{"formula": "H|Si4|Cl at −0.2% strain with 16.5×10¹² holes per cm²", "xc": "Quantum ESPRESSO (PBE, charged gate)", "gate bias (VG) [V]": -1.40, "capacitance-equivalent SiO₂ thickness [nm]": 1.77}
{"formula": "CH3|Ge1Si1|H at −0.48% strain with 6×10¹² electrons per cm²", "xc": "Our DFT code (LDA, rigid bands)", "gate bias (VG) [V]": 2.08, "capacitance-equivalent SiO₂ thickness [nm]": 1.69}
{"formula": "H|Si4|Cl at −2% strain with 19.7×10¹² holes per cm²", "xc": "Quantum ESPRESSO (PBE, charged gate)", "gate bias (VG) [V]": -1.47, "capacitance-equivalent SiO₂ thickness [nm]": 1.76}
{"formula": "CCH|Si1Ge2Si1|H at +1% strain with 4×10¹² electrons per cm²", "xc": "VASP (PBE, rigid bands)", "gate bias (VG) [V]": 2.61, "capacitance-equivalent SiO₂ thickness [nm]": 2.20}
{"formula": "H|Si4|Cl at −2% strain with 16.5×10¹² holes per cm²", "xc": "Quantum ESPRESSO (PBE, charged gate)", "gate bias (VG) [V]": -1.21, "capacitance-equivalent SiO₂ thickness [nm]": 1.77}
{"formula": "CH3|Ge4|H with 11.5×10¹² holes per cm²", "xc": "Quantum ESPRESSO (PBE, charged gate)", "gate bias (VG) [V]": 0.119, "capacitance-equivalent SiO₂ thickness [nm]": 1.71}
{"formula": "H/Ge₃/H under 1% tensile strain at a hole density of 1.65×10¹³ cm⁻²", "xc": "Our DFT code (LDA, rigid bands)", "gate bias (VG) [V]": -1.43, "capacitance-equivalent SiO₂ thickness [nm]": 1.72}
{"formula": "Cl|Ge5Si1|NC at −3% strain with 6×10¹² electrons per cm²", "xc": "Our DFT code (LDA, charged gate)", "gate bias (VG) [V]": -0.377, "capacitance-equivalent SiO₂ thickness [nm]": 1.63}
{"formula": "F|Si3|H with 10×10¹² holes per cm²", "xc": "Quantum ESPRESSO (PBE, charged gate)", "gate bias (VG) [V]": -2.92, "capacitance-equivalent SiO₂ thickness [nm]": 1.80}
{"formula": "H|Ge4|H with 4.5×10¹² holes per cm²", "xc": "VASP (PBE, rigid bands)", "gate bias (VG) [V]": -0.0317, "capacitance-equivalent SiO₂ thickness [nm]": 1.88}
{"formula": "CN|Ge2|CH3 at −2.5% strain with 12×10¹² electrons per cm²", "xc": "Quantum ESPRESSO (PBE, charged gate)", "gate bias (VG) [V]": -1.87, "capacitance-equivalent SiO₂ thickness [nm]": 1.92}